Computed values

Formula	Space group	Case	Functional	Remark	Result
cubic diamond (C)	-	Mg in an interstitial position	r²SCAN with HSE06 band edges	the carriers may be the host's own; a lower state may be missing; the host's gap may be too narrow	transition level above valence band (+1/0) 3.10 eV; transition level below conduction band (+1/0) 2.20 eV
zinc-blende GeSi	F-43m	Al on Ge's site	HSE06 hybrid DFT	may be too deep; not checked against measurements	transition level above valence band (0/-1) 0.12 eV; transition level below conduction band (0/-1) 0.98 eV
Ag adsorbed on free-standing single-layer 2H-MoS₂	-	-	rev-vdW-DF2	such values missed their lab check	transition level above valence band (+1/0) 0.80 eV; transition level below conduction band (+1/0) 0.93 eV; transition level relative to the vacuum level (+1/0) -5.36 eV; transition level above valence band (0/-1) 1.93 eV; transition level below conduction band (0/-1) -0.20 eV; transition level relative to the vacuum level (0/-1) -4.23 eV
ZrO2	Pca21	Si on Zr's site	r²SCAN with HSE06 band edges	a charge may not be stable; the host's gap may be too narrow; the carriers probably lie mostly on the host's atoms	transition level above valence band (0/-1) 4.79 eV; transition level below conduction band (0/-1) 0.71 eV